{"formula": "trigonal BiCo2O6", "sg": "P-31m, No. 162", "case": "neutral bismuth-on-cobalt antisite, 27-atom cell", "xc": "r2SCAN meta-GGA", "electronic DOS in a window of about ±0.4 eV centered on the Fermi energy [states/eV per atom]": 0.502, "spin polarization around the Fermi energy [%]": -34.75, "total spin moment per cell [Bohr magnetons]": 1.534, "max. atomic spin moment ms [Bohr magnetons]": 0.351}
{"formula": "rhombohedral Y8PTe4Se3", "sg": "R-3m, No. 166", "case": "neutral yttrium vacancy (next to 3 Se and 3 Te), 32-atom cell", "xc": "r2SCAN meta-GGA", "electronic DOS in a window of about ±0.4 eV centered on the Fermi energy [states/eV per atom]": 0.391}
{"formula": "monoclinic CuYBaSe3", "sg": "P21/m, No. 11", "case": "(010) slab, 6.1 Å film", "xc": "r2SCAN meta-GGA", "calculated smallest direct gap [eV]": 1.226}
{"formula": "NaTl2CrCl6", "sg": "P-3m1", "case": "(10-10) surface, 11.9 Å film", "xc": "r2SCAN meta-GGA", "IP [eV]": 6.60}
{"formula": "tetragonal Cu2PdY3", "sg": "P4/mmm, No. 123", "xc": "WC", "electronic DOS in a window of about ±0.2 eV centered on the Fermi energy [states/eV per atom]": 0.743}
{"formula": "orthorhombic Ca3SiO", "sg": "Imma, No. 74", "case": "carbon dopant on a silicon site, 1 in 6", "xc": "DFT (PBEsol)", "ΔE_sub [eV]": 3.43}
{"formula": "monoclinic Ni5Pd2Pt2", "sg": "C2/m, No. 12", "case": "(100) slab, 10.4 Å film", "xc": "AM05", "work function [eV]": 4.54}
{"formula": "monoclinic SnPb4S5", "sg": "C2/m, No. 12", "case": "(010) slab, 8.3 Å film", "xc": "DFT (PBEsol)", "IP [eV]": 4.44}
{"formula": "tetragonal Sn7Fe5", "sg": "I4mm, No. 107", "case": "indium dopant on a tin site (site 1 of 3), 1 in 21", "xc": "PBEsol+DMFT", "long-time d-shell moment in the paramagnet (maximum over sites) [Bohr magnetons]": 1.697, "max. instantaneous d moment [Bohr magnetons]": 2.275}
{"formula": "orthorhombic ordered CuInSe1.75S0.25", "sg": "Imm2, No. 44", "xc": "B3LYP", "remark": "doubtful: it includes the strain energy of another functional's geometry", "formation energy referenced to the P-4m2 phases of CuInS2 and CuInSe2 [meV atom⁻¹]": 3.458}
{"formula": "tetragonal In3MoZr4", "sg": "P4/mmm, No. 123", "case": "neutral indium vacancy (12-fold site), 32-atom cell", "xc": "r2SCAN meta-GGA", "electronic DOS in a window of about ±0.4 eV centered on the Fermi energy [states/eV per atom]": 0.602}
{"formula": "Sr2RuH6", "sg": "Fm-3m", "case": "(110) surface, 10.6 Å film", "xc": "r2SCAN meta-GGA", "electron affinity (EA) [eV]": 1.73}